DFT results

| Crystal | Symmetry | experimental value | Functional | Remark | Result |
|---|---|---|---|---|---|
| tetragonal GaMn3 | - | saturation moment per atom = 0.25 μB (tetragonal D0_22, approximate value) | PBEsol | not the ground state | magnetic moment 1.16 μB/atom |
| monoclinic SnGeSSe | P2/m | - | HSE06 | doubtful: it includes the strain energy of another functional's geometry | formation energy per atom -0.22 eV atom⁻¹ |